Within rev-vdW-DF2, Pd_Ta in Al3Ta(110) (Al-terminated, site depth 4.0 Å) is found to have a Δz of Pd from the topmost clean-surface atoms (positive outward) of -3.58 Å, a Pd displacement from the ideal lattice site of 0.39 Å, a Pd–Al nearest-neighbour distance of 2.67 Å, a Bader charge on Pd of -1.71 e and a maximum atomic displacement d_max in the host of 0.16 Å. Pd_Ni in NiSi(010) (Ni/Si-terminated, site depth 3.3 Å) (lattice constants ordered b < a < c) was studied in rev-vdW-DF2, where its Δz of Pd from the topmost clean-surface atoms (positive outward) equals -3.28 Å, its Pd displacement from the ideal lattice site equals 0.05 Å, its Pd–Si nearest-neighbour distance equals 2.36 Å, its Pd–Ni nearest-neighbour distance equals 2.68 Å, its Bader charge on Pd equals -0.89 e and its maximum atomic displacement d_max in the host equals 0.14 Å.